Simulation summary

| Crystal | Space group | Method | Result |
|---|---|---|---|
| NbMo3S7Se | Cm | r²SCAN | N(E) within ~0.4 eV of EF 0.284 states/eV per atom |
| Ba2Ag2Zn4GaPb | C2 | PBEsol | N(E) within ~0.4 eV of EF 0.518 states/eV per atom; ΔH_mix relative to BaAgZn2Ga (Imm2) and BaAgZn2Pb (Imm2) -12.57 meV/atom |